When a (101) thin film of Au4Rh (roughly 10 Å in thickness, corresponding to a {531} face of the cubic parent) is calculated with DFT-PBEsol, the work function is 5.39 eV. We ran BEEF-vdW on the (010) facet of PtSbSe (Pmn2_1) (film thickness 15.5 Å) and found that its work function is 4.48 eV. We ran DFT-r2SCAN on the (11-20) facet of Ni4LaCaGe2 (P-6m2) (film thickness 8.1 Å) and found that its work function is 3.67 eV. We ran DFT-PBEsol on the (11-20) surface of Sc3GeS2 (P-3m1) (5.6 Å film) and found that its work function is 3.75 eV. We ran vdW-DF on a sheet of CoTeBr (Pmmn) (1 layer) and found that its work function is 5.71 eV. We ran DFT-PBEsol on the (001) facet of Zr6C2N (P4_2/mnm) (film thickness 10.0 Å) and found that its work function is 3.17 eV. When the (110) facet of Cu8Ge (I4/mmm) (film thickness 10.7 Å) is calculated with mBEEF, the work function is 4.53 eV. We ran HISS on the (010) facet of ZrSb (Cmcm) (film thickness 15.6 Å) and found that its work function is 4.70 eV. We ran DFT-PBEsol on the (10-10) surface of Fe2Rh3Cu (P-3m1) (3.6 Å film) and found that its work function is 4.68 eV. We ran DFT-PBEsol on the (110) facet of Al4AuSc5 (P4/mmm) (film thickness 9.5 Å) and found that its work function is 3.64 eV. We ran DFT-r2SCAN on the (11-20) facet of NiPdCo4 (P-6m2) (film thickness 7.6 Å) and found that its work function is 4.45 eV. We ran DFT-PBEsol on the (11-20) facet of Ga4Pd2RhBa (R-3m) (film thickness 10.6 Å) and found that its work function is 3.87 eV.